{"formula": "Al1 Bi1 Cl4 Te1", "sg": "I-4", "xc": "r2SCAN + SOC", "SOC-induced valence-band spin splitting [meV]": 0.00, "energy separation of the spin-split conduction bands [meV]": 35}
{"formula": "Ba1 K1 O8 Ru2", "sg": "C2/m", "xc": "r2SCAN meta-GGA", "net magnetization [μB/atom]": 0.25}
{"formula": "Li4 Nb1 O4", "sg": "I4/m", "xc": "r2SCAN meta-GGA", "size of the Nb NMR quadrupolar coupling C_Q [MHz]": 335, "maximum niobium nuclear quadrupole resonance (NQR) frequency [MHz]": 55.9, "O-site V_zz [×10²¹ V/m²]": 4.41, "asymmetry parameter η of the O EFG tensor": 0.26, "size of the O NMR quadrupolar coupling C_Q [MHz]": 2.73, "maximum oxygen nuclear quadrupole resonance (NQR) frequency [MHz]": 0.809}
{"formula": "Al4 Mg1 S7", "sg": "Pmn21", "xc": "r2SCAN meta-GGA", "ΔE(VB1–VB2) [eV]": 0.00}